| formula | space group | case | functional | remark | result |
|---|---|---|---|---|---|
| C2H5* dissociation into CH3* + CH2* on the nitrogen-terminated (10-11) surface of ε-TaN | - | - | harmonic transition-state theory on rev-vdW-DF2 | this method missed its lab check on barriers | log10 of the forward rate constant in s⁻¹ (200 °C) 1.0; log10 of the forward rate constant in s⁻¹ (300 °C) 3.2; log10 of the forward rate constant in s⁻¹ (400 °C) 4.8; log10 of the backward rate constant in s⁻¹ (300 °C, per site at unit coverages) -2.4 |
| dissociation step *Rh(C2H4)2 → *Rh(C2H4) + *C2H4 on the (111) facet of Rh | - | - | RPBE//rev-vdW-DF2 | - | activation barrier from the adsorbed reactant 0.16 eV |
| TaH2F + F⁺ + 2e⁻ channel in the electron ionization of gas-phase TaH2F2 | - | - | ωB97M-V//ωB97X-D3(BJ) | not checked against measurements | thermochemical threshold energy at 0 K 24.10 eV |
| oxygen interstitial in low-density a-InGaZnO4 with a density of 5.24 g cm⁻³ | - | peroxide when q = 0, with d(O–In) = 2.14, 2.15 Å for one O, d(O–Zn) = 2.04 Å and d(O–In) = 2.28 Å for the other, εF at the CBM, O-rich limit (½O2 reference) | HSE06 (relaxed in HSE06) | a learned potential made the glass; not checked against measurements, and a related check on crystals missed; one site in one model | formation energy (charge 0) 0.94 eV; formation energy (charge -1) 0.18 eV |
| bare W(110) vs. a-SiO2 (4.1 OH/nm²) | - | initial uptake of HfI4 after the inhibitor (dimethylamino)trimethylsilane (100 Pa; a layer with a one-molecule gap in each cell wherever it stays), partial pressure of the precursor: 10 Pa | transition-state theory on r²SCAN+rVV10 (no better than guessing on published processes) | this method missed its lab check on sticking probabilities; first steps on ideal surfaces, not a film's selectivity; one patch of a glass that a learned potential made; the reference surface relaxed to a lower form; the slab has a lower form; this approach missed its lab check on selectivity; uptake on SiO2 may be too high; uptake on W(110) may be too high | log10 of the uptake rate on W(110) over that on SiO2 (150 °C) 4.3; log10 of the uptake rate on W(110) over that on SiO2 (250 °C) 4.5 |
| inward diffusion of O at the Ni/Si-terminated NiSi(111) surface | - | axes b < a < c, the most weakly bound atom of an adsorbed layer of 5.2 O atoms/nm² (4 per cell), with the others left on the surface, from its most stable site up to 2.15 Å deep to that 2.15 to 4.3 Å deep | BEEF-vdW + harmonic transition-state theory on rescaled rev-vdW-DF2 geometries and vibrations | not checked against measurements; the layer reconstructs the surface, and other reconstructions may be lower; a lower route may have been missed | log10 of the rate constant in s⁻¹ (200 °C) -6.0; log10 of the rate constant in s⁻¹ (300 °C) -2.6; log10 of the rate constant in s⁻¹ (400 °C) -0.2 |
| bare Mo(110) | - | reaction MoO2Cl2 → MoO2Cl2* (between the inhibitors) at a full inhibitor layer of trimethoxy(propyl)silane (bound by Si(nPr)(OMe)3 → SiC5H13O2* + CH2O* + ½ H2; 2.0 per nm²), 1.54 nm² cell, gas at 10 Pa | transition-state theory on optB88-vdW//r²SCAN+rVV10 | not checked against measurements; from a constrained structure, not a true saddle; the adsorbed precursor is ionized, so this holds only at about one per cell; the top may be a constrained point on the way into the layer; with estimated vibrations | Arrhenius activation energy of the reaction from the adsorbed state (400 °C) 0.11 eV; log10 of the rate constant of the reaction from the adsorbed state in s⁻¹ (400 °C) 11.0 |
| ferroelectric Pca2_1 Hf0.5Zr0.5O2(001) film sandwiched between W(110) electrodes under short-circuit conditions | - | 8 cation planes thick, ordered alloy, bcc W strained to fit the film, single domain, polarization counted from cubic fluorite, with Si in place of all the outermost cations at its top interface, polarized away from the top interface | PBEsol on r²SCAN+rVV10 geometries | not checked against measurements; an interface reacted | out-of-plane electric field in the film (negative if it opposes the polarization) 1.5 MV/cm |
| gaseous Sn(hmds)2 | - | name: bis(bis(trimethylsilyl)amido)tin | ωB97X-D3(BJ) | - | Sn-N distance (center to ligand) 2.068 Å; N-Sn-N angle 103 degrees |
| Ni2ScSi2 | No. 139 | (100) single crystal, in-plane transport perpendicular to [010], fully diffuse surface scattering (p = 0) | r²SCAN + a Boltzmann size-effect model | not checked against measurements; its bulk resistivity comes from a calculation that missed its lab check | square-wire resistivity at 295 K (5 nm wide) 21.5 μΩ cm; square-wire resistivity at 295 K (10 nm wide) 16.2 μΩ cm; square-wire resistivity at 295 K (20 nm wide) 13.4 μΩ cm |
| tetragonal tin monoxide | - | Sn-site Pt, dopant-favourable growth limit, (Δμ_Pt, Δμ_Sn) = (-1.37, 0) eV with respect to the elements | r²SCAN+rVV10 with HSE06 band edges | an unsure finite-size correction; not checked against measurements | formation energy with Fermi level at valence band top (charge 0) 4.30 eV; formation energy with Fermi level in mid gap 4.30 eV |
| polar orthorhombic (Pca21) HfO2 with Zr on 25% of the cation sites, with the dopants filling adjacent cation planes in turn, normal to the polar phase's a axis | - | stress-free, Hf24Zr8O64 cell, lowest unconstrained path found for polarization reversal in 32 formula units | r²SCAN+rVV10 | not checked against measurements | switching barrier 57.0 meV per formula unit |
| initially bare W(110), then modified (added H: 3.5 per nm²) | - | recoil ejection of H from the surface, kick along the outward normal to the H atom, which has 3 H-W bonds to the surface and is outermost, 0.85 nm² cell at 0 K, one trajectory after a recoil of 3.352 eV | r²SCAN molecular dynamics | - | greatest force pulling the H back 2.08 eV/Å; rise of the H at the greatest force 0.98 Å; angle of its flight from the normal (as the H comes clear) 26 degrees; kinetic energy of its lateral motion (as the H comes clear) 0.04 eV; kinetic energy of the slab (as the H comes clear) 0.01 eV; largest displacement in the slab (as the H comes clear) 0.02 Å |
| gas-phase dissociative electron attachment e⁻ + Si(nPr)F3 → Si(nPr)F2 + F⁻ | - | - | CCSD(T)//ωB97X-D3(BJ) | not checked against measurements | thermochemical threshold energy at 0 K 3.77 eV |
| alpha-quartz silica | No. 154 | pair made of Si-site Al and Cu at an interstitial site, charge +1, spin 1/2, about C1 symmetry, nucleus: Si with 4 O at 1.59 to 1.64 Å, 2.8 Å from the atom with the most spin | r²SCAN on HSE06 geometries | the isotropic part lacks core polarization | isotropic ²⁹Si hyperfine coupling a 4.49 MHz; axial ²⁹Si hyperfine coupling b (A∥ = a + 2b) 0.56 MHz |
| amorphous mixed oxide of indium, gallium and zinc in the atomic proportions 1:1:2 | - | O atom (bonded to 1 In and 2 Ga; to 1 In, 1 Ga and 2 Zn without the defect; 1.56 Å from the defect) at interstitial H (charge -1; as a hydroxyl; nearest metals Zn at 2.6 Å, Zn at 2.6 Å, Ga at 2.6 Å, Ga at 2.6 Å and In at 2.9 Å) | r2SCAN | such values missed their lab check; a learned potential made the glass; metals trap two of the electrons, and in HSE06 such forms are almost never as stable as charge +1; includes a lasting rearrangement of the glass | quadrupole coupling C_Q of ¹⁷O -3.90 MHz; field-gradient asymmetry η 0.79 |
| bulk ZrF4 crystal | C2/c | etch reaction ZrF4(s) + Hdmae(g) → ZrF3(dmae)(g) + HF(g) (dmae = 2-dimethylaminoethoxide) | ωB97M-V//r²SCAN+rVV10 | only r2SCAN+rVV10 has a lab check's verdict | overall reaction energy per atom removed 2.31 eV |
| isolated neutral N–Cr diatomic system | - | pair energy minus the sum of the isolated-atom energies, lowest state found | scalar-relativistic ωB97M-V | not checked against measurements | interaction energy (1.4 Å apart) -2.727 eV |
| In-Zn-O in the amorphous phase (In:Zn at. ratio 1:1) | - | In atom (bonded to 6 O; 3.00 Å from the defect) at interstitial H (charge -1; as a hydroxyl; nearest metals Zn at 2.4 Å, Zn at 2.4 Å, Zn at 2.5 Å, In at 2.7 Å and In at 3.0 Å) | HSE06 on r²SCAN geometries | such values missed their lab check, which had only other elements; a learned potential made the glass; it may ionize in a larger cell; metals trap two of the electrons, and in HSE06 such forms are almost never as stable as charge +1 | quadrupole coupling C_Q of ¹¹⁵In -335 MHz |
| Si (Fd-3m) doped with 0.463 at.% substitutional Sn (2.3×10²⁰ cm⁻³) | - | neutral dopants in a periodic supercell, undoped r2SCAN lattice parameters | r2SCAN | not checked against measurements | theoretical change in the band gap from the dopants' lattice strain alone 0.005 eV |
| an adlayer of atomic O on Si-terminated hexagonal MoSi2(10-11) | - | 1.07 nm² cell | rev-vdW-DF2 | not checked against measurements; the surface itself rearranges; at best metastable in rev-vdW-DF2; lies above a mixture of thinner and denser layers in rev-vdW-DF2; may be far too high, as forms that rebuild the surface were set aside | mean formation energy per adsorbate (16.9 per nm², against O2(g)) -3.54 eV |
| Al3Zr4 | No. 191 | - | RPBE | not checked against measurements | squared Drude plasma energy (along a) 9.86 eV²; squared Drude plasma energy (along c) 22.4 eV² |
| NH2/NH-terminated β-Si3N4(0001) (6.0 NH2 nm⁻², 6.0 NH nm⁻²) | - | reaction N-H* + WCl5 → N-WCl4* + HCl (first ligand exchange), surface supercell of 1.50 nm² | transition-state theory on HSE06-D3(BJ)//r²SCAN+rVV10 with a ωB97M-V cluster correction | r2SCAN+rVV10 missed its lab check on barriers; a lower path may exist | log10 of the rate constant of crossing the barrier in s⁻¹ (from an intermediate, 100 °C) 5.0; log10 of the rate constant of crossing the barrier in s⁻¹ (from an intermediate, 200 °C) 6.6; log10 of the rate constant of crossing the barrier in s⁻¹ (from an intermediate, 300 °C) 7.6; log10 of the rate constant of crossing the barrier in s⁻¹ (from an intermediate, 400 °C) 8.3 |
| free-standing (001) slab of tetragonal (P42/nmc) Hf0.5Zr0.5O2 with 3 cation layers | - | clean slab, Hf and Zr on alternating planes, indexed to a 3.6 × 3.6 × 5.2 Å bulk cell | r²SCAN+rVV10 | not checked against measurements; the k-mesh can miss a band edge | electron affinity (from the bulk band edge, mean of both faces) 3.18 eV |